Simulation summary

Crystal & Space group & Theory & E_form [eV atom⁻¹] \\
\hline
YPd2As2 & P-3m1 & optB88-vdW & -0.73 \\
Pb2SnGeSe8 & P2/m & rVV10 & -0.16 \\